Calculated properties

chernovite (yttrium arsenate), (110) slab, 5.0 Å film / r2SCAN / calculated minimum direct band gap: 4.277 eV
TlBiSeTe (R3m, rhombohedral), (11-20) slab, 8.7 Å film / PBEsol / VBM depth below vacuum: 4.6 eV
In3Al2P2As3 (Cm), Cd substituting for In (next to 1 As and 3 P), 1 in 9 / PET-OMat-S+D3(BJ) (machine-learned potential) / substitution energy: 0.7 eV
TaWGe2Si2 (C2/m), (100) surface, 12.3 Å film / PET-OMAD-S (machine-learned potential) / surface energy per unit area: 1.8 J m⁻²